DFT results

| Crystal | System | Method | Remark | Average formation energy ΔE_form per adsorbed species at 11.2 adsorbates/nm², with gaseous CH₄, H₂O and H₂ as references [eV] |
|---|---|---|---|---|
| surface-bound CH₃O on the (100) facet of rhodium | slab cell with a surface area of 1.16 nm² | r2SCAN+rVV10//rev-vdW-DF2 | a forced packing, past saturation | 1.33 |